{"formula": "ScGeTe3", "sg": "R-3, rhombohedral", "xc": "r2SCAN+rVV10", "ΔEf [eV per atom]": -0.77}